Computed values

- Fe<sub>59</sub>Co<sub>23</sub>B<sub>12</sub>Al<sub>6</sub> amorphous alloy: DFT-r2SCAN (remark: a learned potential made the glass) harmonic heat capacity (100 K) 0.239 J/(g K), harmonic heat capacity (150 K) 0.336 J/(g K), harmonic heat capacity (200 K) 0.392 J/(g K), harmonic heat capacity (250 K) 0.425 J/(g K), harmonic heat capacity (300 K) 0.446 J/(g K), harmonic heat capacity (400 K) 0.470 J/(g K)
- a-HfO<sub>2</sub>-Al<sub>2</sub>O<sub>3</sub> (molar ratio 85.7:14.3): r2SCAN+rVV10 (remark: a learned potential made the glass; this method failed its lab check; its conductivities tend to be low) Allen-Feldman thermal conductivity (600 K) 0.998 W/(m K)
- a-Al<sub>18.18</sub>O<sub>63.64</sub>Zr<sub>18.18</sub>, interstitial Br (Br<sub>i</sub>), site-to-site average: DFT-HSE06 (remark: this method failed its lab check; a learned potential made the glass) effective correlation energy U (charge 0) -0.63 eV
- a-SiO<sub>2</sub>-Al<sub>2</sub>O<sub>3</sub>-CaO (molar ratio 50.6:23.5:25.9): r2SCAN+rVV10 (remark: a learned potential made the glass) Cahill-Pohl minimum thermal conductivity at 300 K 1.1 W/(m K), Cahill-Pohl minimum thermal conductivity at high temperature 1.4 W/(m K), longitudinal speed of sound 6.36 km/s, transverse speed of sound 3.62 km/s
- a-La<sub>2</sub>O<sub>3</sub>-TiO<sub>2</sub>-Ta<sub>2</sub>O<sub>5</sub> (molar ratio 30.3:48.5:21.2): r2SCAN+rVV10 (remark: a learned potential made the glass; this method failed its lab check; its conductivities tend to be low) Allen-Feldman thermal conductivity (600 K) 0.847 W/(m K)
- a-In<sub>2</sub>O<sub>3</sub>-Ga<sub>2</sub>O<sub>3</sub>-Al<sub>2</sub>O<sub>3</sub> (32 mol% Ga<sub>2</sub>O<sub>3</sub> and 17 mol% Al<sub>2</sub>O<sub>3</sub>, balance In<sub>2</sub>O<sub>3</sub>): r2SCAN+rVV10 (remark: a learned potential made the glass) mean Born charge (Al) 2.82 e, mean Born charge (Ga) 2.94 e, mean Born charge (In) 3.22 e, mean Born charge (O) -2.04 e
- a-Hf<sub>0.9</sub>Al<sub>0.1</sub>O<sub>0.88</sub>N<sub>0.72</sub>: r2SCAN+rVV10 (remark: a learned potential made the glass) Cahill-Pohl minimum thermal conductivity at 300 K 0.92 W/(m K), Cahill-Pohl minimum thermal conductivity at high temperature 1.0 W/(m K), longitudinal speed of sound 4.96 km/s, transverse speed of sound 2.54 km/s
- a-MgO-Al<sub>2</sub>O<sub>3</sub>-SiO<sub>2</sub> (molar ratio 50.6:17.6:31.8): a learned potential density 2.740 g/cm³, number density 81.759 atoms/nm³, mean coordination of the cations 4.427